Computed values

* LiAgSn2F10·2H2O (P1, #1): DFT-r2SCAN elastic shear modulus 13 GPa, elastic modulus (E) 32 GPa